DFT results

rev-vdW-DF2 run on Ni3Si (space group Pm-3m), Pb substituting for Si, 1 in 8 finished: DOS near EF (about ±0.4 eV) = 0.671 states/eV per atom
DFT-r2SCAN run on Y2ScNiCu2Al3 (space group Amm2), neutral vacant Cu site (Va_Cu), cell size N_atoms = 36 finished: DOS near EF (about ±0.4 eV) = 0.677 states/eV per atom
DFT-r2SCAN run on Au5Cu2InSn8 (space group P-1) finished: lattice parameter a = 4.353 Å, cell parameter along the b axis = 7.627 Å, c-axis lattice parameter = 11.69 Å
DFT-r2SCAN run on V3PtS7Te (space group R3m) finished: calculated band-gap energy = 0.00 eV
DFT-PBEsol run on BaAuGe (space group P-6m2), (11-20) surface, 6.7-Å-thick slab finished: electron work function = 3.23 eV
HISS run on BaRhPt2Ga4 (space group R-3m), (10-10) surface, 3.7-Å-thick slab (remark: doubtful) finished: DOS near EF (about ±0.2 eV) = 0.467 states/eV per atom
v2-sregTM run on Ta4MoS3Se7 (space group R3m) finished: DOS near EF (about ±0.4 eV) = 0.539 states/eV per atom
PET-OMat-S (machine-learned potential) run on Ba2CrO3F (space group P4/nmm) finished: elastic modulus C44 = 22.35 GPa, polycrystalline Poisson's ratio ν (Hill average) = 0.305, longitudinal wave velocity of the polycrystalline aggregate = 4.862 km/s, polycrystalline shear wave velocity = 2.575 km/s, ΘD (elastic) = 337.6 K